PBEsol gives Bi$_{3}$F$_{16}$Fe$_{2}$Sb (No. 8) a volume of 14.4 Å³ per atom. PBEsol gives Ag$_{4}$ScY (No. 65) a volume of 19.3 Å³ per atom.